Calculated properties

crystal  symmetry  functional  result
SiGe3O8  Immm  DFT-LDA  volumetric mass density 5.868 g/cc; average nearest-neighbor distance 1.819 Å; unit-cell parameter a 5.648 Å; unit cell dimension b 6.112 Å; unit-cell parameter c 6.130 Å; average nearest-neighbor distance around Si (CN = 6) 1.797 Å
MoWSeTe3  Pmm2  rev-vdW-DF2  volumetric mass density 8.465 g/cc; average nearest-neighbor distance 2.669 Å; unit-cell parameter a 3.475 Å; unit cell dimension b 13.90 Å; unit-cell parameter c 6.022 Å; average nearest-neighbor distance around Mo (CN = 6) 2.696 Å